Computed values

formula  space group  functional  result  experiment
ScHf$_2$Ag  Pmma, No. 51  r2SCAN  interband ε2 (0.5 eV) 65; interband ε2 (0.75 eV) 54; interband ε2 (1 eV) 35; interband ε2 (1.25 eV) 26; interband ε2 (1.5 eV) 21; interband ε2 (2 eV) 21  -
Cs$_2$Ni(SO$_4$)$_2$·6H$_2$O  P2$_1$/c, No. 14  r2SCAN+U  energy above hull 0.0 meV/atom; density 2.90 g/cm³  -
β-ThNa<sub>2</sub>F<sub>6</sub>  -  r2SCAN  r2SCAN gap without the coupling 7.35 eV  -
Ba$_6$Sb$_3$O  Cmc2$_1$, No. 36  r2SCAN+rVV10  magnetic moment 0.09 μB/atom  -
LuNi$_7$O$_{12}$  Im$\bar{3}$, No. 204  r2SCAN+U  site moments (O) -0.10 μB  -
Ca5Pb9MnSi9O33  P-6  r2SCAN+U  energy above hull 0.0 meV/atom; density 5.66 g/cm³; formation energy with spin-orbit coupling -2.620 eV/atom  density = 5.69 g/cm³ (ganomalite, calculated from unit cell, X-ray cell)
Fe$_4$Co$_3$  R$\bar{3}$m, No. 166  r2SCAN  log moment slope with log volume 0.37; hydrostatic bulk modulus 201 GPa  -
Ba2Y2Zn8O13  Cm  r2SCAN  mean Bader charge (Ba) 1.59 e; mean Bader charge (Y) 2.22 e; mean Bader charge (Zn) 1.24 e; mean Bader charge (O) -1.35 e  -
Na$_2$YWO$_4$(PO$_4$)  Ibca, No. 73  r2SCAN  volume 14.4 Å³/atom  -
Cm$_2$(CN$_2$)$_3$  C2/m, No. 12  r2SCAN  electron effective mass 1.10 m_e  -
Na3NdTm2Se6  C2/m  r2SCAN+rVV10  formation energy -1.97 eV/atom  -
NbV$_4$W$_3$  Pmmm, No. 47  r2SCAN  electrons per atom (filled shells, Nb 4d) 4.4; band centre from the Fermi level (filled shells, Nb 4d) -1.89 eV; electrons per atom (filled shells, V 3d) 3.9; band centre from the Fermi level (filled shells, V 3d) -1.51 eV; electrons per atom (filled shells, W 5d) 5.1; band centre from the Fermi level (filled shells, W 5d) -2.15 eV  -